Computed values

When Zr2CO (Fd-3m) is calculated with DFT-r2SCAN, the shear modulus is 125 GPa and the Young's modulus is 313 GPa. We ran r2SCAN+rVV10 on Rb2SnTe3 (P-1) and found that its shear modulus is 5 GPa and its Young's modulus is 14 GPa. We ran DFT-r2SCAN on WOs3 (P63/mmc) and found that its shear modulus is 230 GPa and its Young's modulus is 579 GPa. When C5H6O2N2 (Ibam) is calculated with r2SCAN+rVV10, the shear modulus is 8 GPa and the Young's modulus is 22 GPa. We ran DFT-r2SCAN on CoNiAlSi (F-43m) and found that its shear modulus is 93 GPa and its Young's modulus is 241 GPa. We ran r2SCAN+rVV10 on BiAsTe3 (Fdd2) and found that its shear modulus is 13 GPa and its Young's modulus is 33 GPa. We ran DFT-r2SCAN on Mn2Ga9 (P2_1/c) and found that its shear modulus is 27 GPa and its Young's modulus is 72 GPa. We ran r2SCAN+rVV10 on Li12InAl3Sb8 (P-4) and found that its shear modulus is 26 GPa and its Young's modulus is 64 GPa. When Mg3Ge3V2O12 (C2/c) is calculated with r2SCAN+U, the shear modulus is 41 GPa and the Young's modulus is 109 GPa. When CsRh2In2 (P4/nmm) is calculated with r2SCAN+rVV10, the shear modulus is 17 GPa and the Young's modulus is 40 GPa. We ran r2SCAN+rVV10 on Li2SiS3 (Cmc2_1) and found that its shear modulus is 19 GPa and its Young's modulus is 49 GPa. We ran DFT-PBEsol on Ru2ZnSn (Fm-3m) and found that its shear modulus is 84 GPa and its Young's modulus is 222 GPa. When In17CmAs6Se36 (P1) is calculated with r2SCAN+rVV10, the shear modulus is 11 GPa and the Young's modulus is 28 GPa. When SiC (Pbca) is calculated with DFT-r2SCAN, the shear modulus is 193 GPa and the Young's modulus is 451 GPa. Experiment gives SiC (phase not stated) a shear modulus of 179 GPa (ceramic, armour-grade tile, density 3.152 g/cm3, ultrasonic) and a Young's modulus of 440 GPa (ceramic, highly dense). When LiIrAsP (P63mc) is calculated with DFT-r2SCAN, the shear modulus is 59 GPa and the Young's modulus is 153 GPa. When Sn4SF6 (R3) is calculated with r2SCAN+rVV10, the shear modulus is 5 GPa and the Young's modulus is 14 GPa.